According to DFT-PBEsol, Ge substituting for Si in ZnSiPAs [Cc] (1 in 8) has a substitution energy of 0.31 eV.
At the DFT-PBEsol level, In substituting for Ca in Pd5CaSe [P4/mmm] (1 in 4) shows a substitution energy of 0.14 eV.
At the r2SCAN+D3(BJ)-ATM level, W substituting for Mo in MoReS2Te2 [Imm2] (1 in 4) (remark: doubtful: it includes the strain energy of another functional's geometry) shows a substitution energy of 0.46 eV.
At the revPBE level, Pb substituting for Al (Pb_{Al}) in CoAl3 [Pm-3m, cubic] (1 out of 24) (remark: doubtful: it includes the strain energy of another functional's geometry) shows a substitution energy of 2.73 eV.
At the r2SCAN+SOC level, As substituting for Si (As_{Si}) (next to 1 Si) in Ba5Si3 [P4/ncc, tetragonal] (1 out of 12) (remark: doubtful: it includes the strain energy of another functional's geometry) shows a substitution energy of -1.62 eV.
At the PET-OMat-S (machine-learned potential) level, Bi substituting for Se (next to 3 Ge) in GeSb2Se4 [R3m] (1 in 16) (remark: doubtful: it includes the strain energy of another functional's geometry) shows a substitution energy of 1.12 eV.
According to DFT-r2SCAN, In substituting for Pt (In_{Pt}) (next to 3 S, 1 Se and 2 Te) in Pt3TeS3Se2 [Cm, monoclinic] (1 out of 9) (remark: doubtful: it includes the strain energy of another functional's geometry) has a substitution energy of 0.02 eV.
According to RPBE, Bi substituting for Ca (Bi_{Ca}) in SrCaF4 [P4/mmm, tetragonal] (1 out of 4) (remark: doubtful: it includes the strain energy of another functional's geometry) has a substitution energy of 7.08 eV.
According to vdW-DF, Si substituting for P (Si_{P}) in Zn2PBr [R3m, rhombohedral] ((0001) biaxial strain ε_∥ = +1% (ordered-cell indexing), 1 of 7 sublattice sites) (remark: doubtful: it includes the strain energy of another functional's geometry) has a substitution energy of 1.72 eV.
At the DFT (LDA) level, Hg substituting for Ga (Hg_{Ga}) (next to 3 As and 1 Sb) in In2GaSbAs2 [P3m1, trigonal] (1 out of 6) (remark: doubtful: it includes the strain energy of another functional's geometry) shows a substitution energy of 0.54 eV.
According to DFT (LDA), Ga substituting for Zn (site 5 of 6) in Zn6S5Te [Cm] (1 in 12) (remark: doubtful: it includes the strain energy of another functional's geometry) has a substitution energy of 1.38 eV.
According to DFT-PBEsol, Ga substituting for Si (4-fold site) in ZrCuSi2 [P4/nmm] (1 in 16) has a substitution energy of 0.69 eV.